DFT results

## ordered W0.5Mo0.5Se2 in P-6m2, #187, biaxially strained by -1% in the (0001) plane
GFN1-xTB (tight binding) results
me*: 0.72 mₑ

## ordered RuGe0.25Si0.75 in R3, #146, biaxially strained by +1% in the (0001) plane
GGA-PBEsol results
lattice constant a: 6.725 Å
unit-cell parameter c: 8.206 Å
calculated density: 8.697 g cm⁻³
mean nearest-neighbour distance: 2.404 Å
shortest Si nearest-neighbour distance: 2.401 Å
maximum first-shell bond length around silicon: 2.973 Å

## ordered AlP0.25As0.25Sb0.5 in P1, #1
GGA-PBE results
me*: 0.15 mₑ

## IrRh2Sn in I4/mmm
r²SCAN results
lattice constant a: 3.986 Å
unit-cell parameter c: 7.695 Å
calculated density: 14.03 g cm⁻³
mean nearest-neighbour distance: 2.770 Å
shortest Rh nearest-neighbour distance: 2.770 Å
maximum first-shell bond length around rhodium: 2.819 Å

## ordered Y3Sc0.5Ga0.5N4 in P2/m, #10, biaxially strained by +2.4% in the (001) plane, cell otherwise fixed
GGA-PBEsol results
E_strained − E_unstrained: 19.58 meV atom⁻¹
mean biaxial stress (tension positive): 9.395 GPa

## ZrTiSi2 in Pmmm, at 12 GPa
LDA (VWN) results
DOS within ~0.2 eV of EF: 0.490 states/eV per atom
Fermi velocity averaged over the Fermi surface: 5.128 10⁵ m/s

## LaY2ScO6 in Cm, #8
GGA-PBE results
me*: 1.29 mₑ

## Ba2NdSbO6 in R-3, -2.4% uniaxial strain along [0001]
GGA-PBEsol results
lattice constant a: 6.097 Å
unit-cell parameter c: 14.34 Å
calculated density: 6.872 g cm⁻³
mean nearest-neighbour distance: 2.187 Å
shortest Ba nearest-neighbour distance: 2.780 Å
maximum first-shell bond length around barium: 3.325 Å

## InGa2As2Sb in Imm2, #44, biaxially strained by +2% in the (001) plane, cell otherwise fixed
GGA-PBEsol results
calculated band gap Eg: 0.00 eV

## ordered Mg0.4Zn0.6O in R3m, #160, biaxially strained by -3% in the (10-10) plane
LDA results
calculated band gap Eg: 1.20 eV
experiment: Mg0.4Zn0.6O (alloy, wurtzite, P63mc): optical gap 4.35 eV (film, 298 K, direct-gap plot, excitonic edge, barrier layer, optical transmittance)

## TaWS2Se2 in P3m1, #156, biaxially strained by +3% in the (0001) plane
LDA results
DOS within ~0.2 eV of EF: 0.441 states/eV per atom

## rhombohedral BaTiO3 in R3m, #160, -1.5% uniaxial strain parallel to [0001]
RPBE results
E_strained − E_unstrained: 1.586 meV atom⁻¹
applied uniaxial stress (σ > 0 for tension): -2.475 GPa

## CuLi2Sb in Fm-3m, #225, fixed NaLi2Sb cell
PBE+D4 results
remark: without LO-TO splitting
highest optical phonon frequency at Γ: 252 cm^-1

## C14 Laves phase TiFe2 in P63/mmc
GGA-PBEsol results
magnetic moment: 0.38 μ_B/atom

## Cs2RbI3 in I4/mmm, +3% uniaxial strain along [001], other dimensions held
GGA-PBEsol results
mean nearest-neighbour distance: 3.775 Å
shortest Rb nearest-neighbour distance: 3.775 Å
maximum first-shell bond length around rubidium: 3.793 Å

## CdNi2O4 in I4_1/amd, #141
GGA-PBEsol results
DOS within ~0.4 eV of EF: 0.524 states/eV per atom
electron spin polarization in an energy window around EF: 71.30 %
largest atomic spin magnetic moment: 0.722 Bohr magnetons
relative energy vs. the Fd-3m polymorph: -0.24 meV atom⁻¹

## NbMo3 in Pm-3n, #223
MACE-MPA-0 (machine-learned potential) results
ΔEf: 0.16 eV per atom

## double perovskite Sr2CuWO6, +3% uniaxial strain parallel to [100]
SevenNet-0 (machine-learned potential) results
E_strained − E_unstrained: 4.542 meV atom⁻¹
applied uniaxial stress (σ > 0 for tension): 3.593 GPa

## zinc-blende ZnS in F-43m, #216
PW91 results
calculated band gap Eg: 1.97 eV
experiment: band gap 3.7 eV (sphalerite, 0 K)

## ZnSnN2 in P-6m2
GGA-PBEsol results
average volume per atom: 12.8 Å^3/atom

## InGa5N6 in P31m, -1% biaxial strain in the (10-10) plane
PET-MAD-S 1.6+D3(BJ) (machine-learned potential) results
average volume per atom: 11.7 Å^3/atom

## Hg3S2Se in P3m1, #156
GGA-PBE results
remark: doubtful
Voigt–Reuss–Hill shear modulus: 13.87 GPa
Young's modulus E in the Hill approximation: 37.88 GPa
C11: 70.24 GPa
C12: 38.42 GPa
C13: 31.99 GPa
C33: 78.90 GPa

## Ca2TiNbO6 in P4/mmm, #123
LDA results
remark: doubtful: it includes the strain energy of another functional's geometry
ΔEf: -3.32 eV per atom

## PdPtGeSi in Pm, #6, -2.4% uniaxial strain parallel to [001]
GGA-PBE results
DOS within ~0.4 eV of EF: 0.278 states/eV per atom
E_strained − E_unstrained: 4.563 meV atom⁻¹
applied uniaxial stress (σ > 0 for tension): -3.832 GPa